Simulation summary

Zn2Cd2S2SeTe (Aem2) by PBE0 => strong-absorption onset (α = 10 μm⁻¹) 3.963 eV, R(589 nm) 18.16 %, optical constant n at 589 nm 2.485, optical constant k at λ = 589 nm 0.000, optical constant n at 193 nm 2.922, optical constant k at λ = 193 nm 1.544
cesium hexafluoroiodate(V) (R-3m) by MS2 => strong-absorption onset (α = 10 μm⁻¹) 4.033 eV, R(589 nm) 7.109 %, optical constant n at 589 nm 1.727, optical constant k at λ = 589 nm 0.000, optical constant n at 193 nm 1.962, optical constant k at λ = 193 nm 0.035
CuBSSe (Cc), +1.6% equibiaxial strain in (100) by HSE => strong-absorption onset (α = 10 μm⁻¹) 3.841 eV, R(589 nm) 21.75 %, optical constant n at 589 nm 2.748, optical constant k at λ = 589 nm 0.000, optical constant n at 193 nm 2.301, optical constant k at λ = 193 nm 1.739
Pb3SeTe2 (I4/mmm) by GGA-PBEsol => strong-absorption onset (α = 10 μm⁻¹) 1.153 eV, R(589 nm) 68.89 %, optical constant n at 589 nm 5.511, optical constant k at λ = 589 nm 5.336, optical constant n at 193 nm 1.302, optical constant k at λ = 193 nm 1.780
K2MgCl2I2 (I4/mmm), P = 1 GPa by GW (G0W0@PBEsol) => strong-absorption onset (α = 10 μm⁻¹) 7.234 eV, R(589 nm) 7.187 %, optical constant n at 589 nm 1.733, optical constant k at λ = 589 nm 0.000, optical constant n at 193 nm 2.111, optical constant k at λ = 193 nm 0.067
selenium(IV) oxide (Pmc21), -1% equibiaxial strain in (010) by HSE06+D3 => strong-absorption onset (α = 10 μm⁻¹) 5.691 eV, R(589 nm) 9.940 %, optical constant n at 589 nm 1.921, optical constant k at λ = 589 nm 0.000, optical constant n at 193 nm 2.451, optical constant k at λ = 193 nm 0.921; vs measured: unstrained SeO2 (P42/mbc): refractive index 1.76 (at 589 nm)
fergusonite lutetium orthoniobate, +4.5% equibiaxial strain in (001) by GGA-PBEsol => strong-absorption onset (α = 10 μm⁻¹) 4.277 eV, R(589 nm) 16.28 %, optical constant n at 589 nm 2.353, optical constant k at λ = 589 nm 0.000, optical constant n at 193 nm 2.627
B6NP5 (Pmm2), -1.5% equibiaxial strain in (001) by DD-RSH-CAM => strong-absorption onset (α = 10 μm⁻¹) 4.211 eV, R(589 nm) 24.63 %, optical constant n at 589 nm 2.970, optical constant k at λ = 589 nm 0.003, optical constant n at 193 nm 4.455, optical constant k at λ = 193 nm 1.710
silver cadmium tin telluride Ag2CdSnTe4 (I-42m), uniaxial [001] strain of -2% by M11 => strong-absorption onset (α = 10 μm⁻¹) 4.644 eV, R(589 nm) 16.47 %, optical constant n at 589 nm 2.366, optical constant k at λ = 589 nm 0.000, optical constant n at 193 nm 2.467, optical constant k at λ = 193 nm 0.823
Na2BeGeP2 (P3m1), on the lattice of Na2BeGeAs2 by AK13 => strong-absorption onset (α = 10 μm⁻¹) 2.857 eV, R(589 nm) 22.37 %, optical constant n at 589 nm 2.795, optical constant k at λ = 589 nm 0.000, optical constant n at 193 nm 1.664, optical constant k at λ = 193 nm 1.702
calcium niobium vanadium oxide CaNbVO6 (P1) by HLE17 => strong-absorption onset (α = 10 μm⁻¹) 2.621 eV, R(589 nm) 19.36 %, optical constant n at 589 nm 2.572, optical constant k at λ = 589 nm 0.000, optical constant n at 193 nm 1.660, optical constant k at λ = 193 nm 1.241
Cs5AuO2Te (P4/mmm) by r²SCAN => strong-absorption onset (α = 10 μm⁻¹) 2.709 eV, R(589 nm) 12.81 %, optical constant n at 589 nm 2.115, optical constant k at λ = 589 nm 0.025, optical constant n at 193 nm 1.462, optical constant k at λ = 193 nm 0.923